DFT results

ordered WSe1.5Te0.5 [Pmm2]; PBE+D3(BJ); formation energy per atom -0.42 eV per atom
GaB3N3P [P3m1]; PBE+D3(BJ); formation energy per atom 0.10 eV per atom
ordered Mo0.75W0.25S2 [P-6m2]; r2SCAN meta-GGA (remark: doubtful: it includes the strain energy of another functional's geometry); formation energy per atom -0.95 eV per atom
LiSbS3 [R3c]; r²SCAN+rVV10 (remark: doubtful: it includes the strain energy of another functional's geometry); formation energy per atom -0.54 eV per atom